La4Ir2Ge (I-42d) by r2SCAN meta-GGA => resistivity times mean free path along worst axis 55.7 ×10⁻¹⁶ Ω m²
Ag1 Ca6 Pd5 (#65) by r2SCAN meta-GGA => resistivity times mean free path along worst axis 21.6 ×10⁻¹⁶ Ω m²